DFT results

Within r²SCAN+rVV10, from the optical spectrum, MoReO4F2 (space group P4/mmm) is found to have a plasma energy of the free electrons of 5.41 eV.
Within r2SCAN meta-GGA, KCu4Se3 (space group P4/mmm) is found to have a spin polarisation of the current, negative for the minority spin of 0.0 %.